Calculated properties

In the lab, ZrS3 (P21/m) shows a smallest direct gap of 2.57 eV (ZrSe3 type, single crystal, E perpendicular to b, optical absorption). According to HISS+SOC, ZrS₃ (space group P2₁/m, #11) has a theoretical min. direct gap of 2.454 eV.
According to r2SCAN, Ba₄SbICl₄ (space group Cm, #8) (+1.5% [010] uniaxial strain) has a theoretical min. direct gap of 2.006 eV.
At the RS-DDH level, SrMg₂Ti₂O₇ (space group Imm2, #44) (-3% [100] uniaxial strain) shows a theoretical min. direct gap of 5.261 eV.
According to SCAN, GaAl₂As₃ (space group C222₁, #20) (lattice fixed to that of GaAl₂P₃) has a theoretical min. direct gap of 1.522 eV.
At the HSE06 level, Cs₂ScLuS₄ (space group P3̄m1, #164) shows a theoretical min. direct gap of 3.685 eV.
At the HSE06 level, Cd₂BeS₂Te (space group I4̄m2, #119) shows a theoretical min. direct gap of 1.694 eV.
At the DD-RSH-CAM level, InAlO₃ (space group R3c, #161) shows a theoretical min. direct gap of 5.328 eV.
At the HISS+SOC level, Mg₃ZnTe₄ (space group R3̄m, #166) shows a theoretical min. direct gap of 0.729 eV.
At the HSE06+D3(BJ) level, AlCl₃ (space group R3̄, #148) (at 3 gigapascals) shows a theoretical min. direct gap of 6.973 eV.
At the mTASK level, CaMg2NSb (space group P4/mmm) shows a theoretical min. direct gap of 1.250 eV.
At the HSE06 level, CdZn₂Te₃ (space group P3m1, #156) shows a theoretical min. direct gap of 1.727 eV.
According to M06-SX, Ga₄PAsSb₂ (space group I4̄, #82) has a theoretical min. direct gap of 1.439 eV.